HSE06 predicts that gold replacing hafnium in HZO in Pc (polar orthorhombic phase, Hf and Zr in alternate (001) planes, charge 0, spin 1/2, about C1 symmetry, nucleus: Zr with 7 O at 2.02 to 2.26 Å, 2.13 Å from the atom with the most spin) (remark: hardly checked against measurements for such a metal; the isotropic part is numerically unsure by about 3 MHz; the isotropic part lacks core polarization) has a ⁹¹Zr principal hyperfine coupling constant of smallest magnitude of 6.74 MHz, an intermediate-magnitude principal value of the ⁹¹Zr hyperfine tensor of 7.12 MHz and a ⁹¹Zr hyperfine interaction tensor eigenvalue of greatest magnitude of 7.59 MHz.